Formula  Symmetry  Method  E_f [eV atom⁻¹]
scandium gallium nitride (ScGa2N3)  Imm2  r2SCAN meta-GGA  -0.99